Crystal & Space group & Case & Functional & Remark & ¹⁷O Fermi contact term [MHz] & A$_{dip}$(¹⁷O) (A∥ = A$_{iso}$ + 2A_dip) [MHz] & ¹⁷O quadrupole coupling constant [MHz] & Spin density integrated over the atom's Voronoi cell [electrons] \\
\hline
α-quartz silica & P3$_2$21 & $\mathrm{v_{Si}}$-$\mathrm{C_{Si}}$ pair, charge -3, spin 1/2, about C1 symmetry, nucleus: O with 2 Si at 1.59 to 1.64 Å, 4.84 Å from the atom with the most spin & DD-PBE0 on HSE06 geometries & HSE06, which gave the structure, may spread the hole too far & -10.9 & -1.87 & -5.53 & 0.010 \\